Calculated properties

gas-phase ion-pair formation e⁻ + Rh(CO)(PMe3) → Rh(PMe3)⁻ + CO⁺ + e⁻ | ωB97M-V//ωB97X-D3(BJ) (remark: not checked against measurements) | thermochemical threshold Eth(0 K): 15.87 eV
gas-phase dissociative electron attachment e⁻ + FeCp(OH) → Fe(OH)⁻ + Cp | PBE0-D3(BJ)//ωB97X-D3(BJ) (remark: not checked against measurements) | thermochemical threshold Eth(0 K): 2.45 eV